Simulation summary

Compound, Functional, Nearest-neighbour O_ads–Mo_surf distance [Å], Nearest-neighbour C_ads–Mo_surf distance [Å], Length of the O–C bond in the adsorbed state [Å], Length of the longest C-C bond within the adsorbed species [Å]
cyclo-CCH(O)CHCHCHCH_ads at the Mo(111) surface, rev-vdW-DF2, 2.10, 2.14, 1.45, 1.54